First-principles data

At the WC level, chalcopyrite As2BeSi(110) (thickness t = 7.5 Å) shows a calculated band gap of 0.5 eV.